Calculated properties

bare (-111)-oriented monoclinic ZrO2 surface, ordered monolayer of the phosphonic acid C6H7O3P (R-PO(OH)2 → RPO3H* + H*, R = phenyl, H* on a surface anion), coverage 2.25 molecules nm⁻², 1 per surface cell by rev-vdW-DF2 (remark: not checked against measurements; protons moved, so the layer isn't quite the equation's product) => average reaction energy per adsorbate (uncoated surface and gas as reference, negative = favourable) -3.57 eV, grafting energy per unit area from the vapour onto the ungrafted surface (negative = favourable) -8.1 eV/nm²
zinc-blende GaP, Mg_Ga defect, defect charge of -1 by r2SCAN meta-GGA => Mg-P bond length (4 nearest P atoms) 2.46 angstrom, radial force constant kr between Mg and each of its 4 nearest P neighbours 5.6 eV/Å²
otherwise clean silicon (001) surface with 2×1 periodicity and a single tin atom immediately below the reaction site, reaction Cl* + H* → HCl(g) (recombinative desorption) at the two atoms of one dimer (Si-Cl and Si-H), surface cell area 2.36 nm² by transition-state theory on rev-vdW-DF2//r2SCAN+rVV10 (remark: r2SCAN+rVV10 missed its lab check on barriers; the products lie above the transition state; the saddle may be that of another motion) => decadic logarithm of the kinetic constant for passing over the barrier, k in s⁻¹, at 400 °C -3.1, decadic logarithm of the kinetic constant for passing over the barrier, k in s⁻¹, at 600 °C 1.0, decadic logarithm of the kinetic constant for passing over the barrier, k in s⁻¹, at 800 °C 3.5, decadic logarithm of the kinetic constant for passing over the barrier, k in s⁻¹, at 1000 °C 5.3
gas-phase reaction In(NEtMe)3 → In(NHMe)(NEtMe)2 + C2H4 by transition-state theory on r2SCAN-D4//PBE0-D3(BJ) (remark: not checked against measurements) => common logarithm of the unimolecular rate coefficient in the high-pressure limit (s⁻¹), 200 °C -13.1, common logarithm of the unimolecular rate coefficient in the high-pressure limit (s⁻¹), 300 °C -8.5, common logarithm of the unimolecular rate coefficient in the high-pressure limit (s⁻¹), 400 °C -5.3
amorphous indium zinc oxide (2:1 In:Zn) with one O replaced by N, at an O site originally bonded to Zn at 1.87 Å, In at 2.04 Å, Zn at 2.05 Å by DD-PBE0 (remark: a learned potential made the glass; not checked against measurements, and a related check on crystals missed; a single hole may be bound too weakly; one site in one model) => charge-state transition level (+/0) under the CBM 0.55 eV, charge-state transition level (0/−) under the CBM 0.35 eV, charge-state transition level (+/0) referenced to the VBM 1.93 eV, charge-state transition level (0/−) referenced to the VBM 2.13 eV
low-density a-InGaZnO4 (ρ = 5.53 g/cm³), In atom (bonded to 5 O; 3.53 Å from the defect) at interstitial H (charge -1; as H on metal; nearest metals Ga at 1.6 Å, Zn at 1.7 Å, Ga at 3.1 Å, Ga at 3.1 Å and Ga at 3.1 Å) by HSE06 on r2SCAN geometries (remark: such values missed their lab check, which had only other elements; a learned potential made the glass; usually not the lowest form at this charge) => ¹¹⁵In quadrupole coupling C_Q (eQV_zz/h) 171 MHz
p(2×1)-O/Mo(110) (0.5 ML, threefold hollow), surface Mo atom (bonded to O and 10 Mo, and to Cl of the adsorbate; 1.1 Å below the adsorbate-free surface's top heavy atom; one of 4 alike) beside reacted Si2Cl6 (split into Cl4Si2 (on O) and 2 × Cl (on Mo)), surface coverage 0.89 nm⁻² by r2SCAN ΔSCF on r2SCAN+rVV10 geometries (remark: its lab check passed, but had no case like this; other products may be lower) => Mo 3d5/2 BE (vs. EF, one-point calibration to experiment) 228.11 eV, Mo 3d5/2 CLS relative to the substrate component 0.22 eV, Mo 3d5/2 CLS in the initial-state approximation, relative to the substrate peak 0.36 eV, final-state contribution to the Mo 3d5/2 core-level shift relative to the substrate peak -0.14 eV
the reaction Ru(cymene)(chd)* → Ru(cyclo[C(C(CH3)2)CHCHC(CH3)CHCH])(chd)* + H* on Ru(0001) precovered with 5.7 NH per nm², 1.59 nm² cell, chd: 1,3-cyclohexadiene, cymene: p-cymene by RPBE//rev-vdW-DF2 (remark: the barrier may be too high, as the path starts above the reactants' lowest state; it binds differently on the clean surface) => TS energy shift, covered minus clean surface, gas-referenced 1.42 eV